Calculated properties

We ran binary-encounter-Bethe (BEB) theory on Hartree-Fock orbitals with an ωB97M-V threshold on gaseous InMe3(thf) (name: trimethyl(tetrahydrofuran)indium) (remark: this method missed its lab check) and found that its peak electron-impact TICS is 24.6 Å².
We ran binary-encounter-Bethe (BEB) theory on G0W0 levels//ωB97X-D3(BJ) on gaseous Ru(MeCp)2 (name: bis(methylcyclopentadienyl)ruthenium) (remark: not checked against measurements) and found that its peak electron-impact TICS is 38.4 Å² and its electron energy at which the ionization cross section peaks is 70 eV.
When gaseous TiF3(NMe2) (name: (dimethylamido)trifluorotitanium) is calculated with binary-encounter-Bethe (BEB) theory on G0W0 levels//ωB97X-D3(BJ) (remark: not checked against measurements), the peak electron-impact TICS is 14.6 Å² and the electron energy at which the ionization cross section peaks is 94 eV.
When gaseous c-C4H8 (name: cyclobutane) is calculated with binary-encounter-Bethe (BEB) theory on G0W0 levels//ωB97X-D3(BJ) (remark: this method missed its lab check), the peak electron-impact TICS is 11.3 Å².
When gaseous AlFI (name: fluoroiodoaluminium) is calculated with binary-encounter-Bethe (BEB) theory on Hartree-Fock orbitals with an ωB97M-V threshold (remark: this method missed its lab check), the peak electron-impact TICS is 8.84 Å².
We ran binary-encounter-Bethe (BEB) theory on Hartree-Fock orbitals with an ωB97M-V threshold on gaseous Mg(OH) (name: hydroxomagnesium) (remark: this method missed its lab check) and found that its peak electron-impact TICS is 5.05 Å².
We ran binary-encounter-Bethe (BEB) theory on Hartree-Fock orbitals with an ωB97M-V threshold on gaseous Co(acac)(C4H6) (name: (acetylacetonato)(butadiene)cobalt) (remark: not checked against measurements; spin-contaminated) and found that its peak electron-impact TICS is 25.6 Å² and its electron energy at which the ionization cross section peaks is 84 eV.
We ran binary-encounter-Bethe (BEB) theory on G0W0 levels//ωB97X-D3(BJ) on gaseous Zr(tBu)Cl3 (name: (tert-butyl)trichlorozirconium) (remark: not checked against measurements) and found that its peak electron-impact TICS is 26.2 Å² and its electron energy at which the ionization cross section peaks is 70 eV.
We ran binary-encounter-Bethe (BEB) theory on G0W0 levels//ωB97X-D3(BJ) on gaseous Ge(hmds)2 (name: bis(bis(trimethylsilyl)amido)germanium) (remark: this method missed its lab check) and found that its peak electron-impact TICS is 61.3 Å².
When gaseous Mo(NtBu)Cl2 (name: (tert-butylimido)dichloromolybdenum) is calculated with binary-encounter-Bethe (BEB) theory on G0W0 levels//ωB97X-D3(BJ) (remark: not checked against measurements), the peak electron-impact TICS is 25.5 Å² and the electron energy at which the ionization cross section peaks is 72 eV.
We ran binary-encounter-Bethe (BEB) theory on G0W0 levels//ωB97X-D3(BJ) on gaseous tBuCHO (name: 2,2-dimethylpropanal) (remark: this method missed its lab check) and found that its peak electron-impact TICS is 14.9 Å².
We ran binary-encounter-Bethe (BEB) theory on G0W0 levels//ωB97X-D3(BJ) on gaseous AlMe2(OH2) (name: aquadimethylaluminium) (remark: this method missed its lab check) and found that its peak electron-impact TICS is 13.4 Å².
When gaseous [CuI]2 (name: copper monoiodide dimer) is calculated with binary-encounter-Bethe (BEB) theory on G0W0 levels//ωB97X-D3(BJ) (remark: not checked against measurements), the peak electron-impact TICS is 15.9 Å² and the electron energy at which the ionization cross section peaks is 92 eV.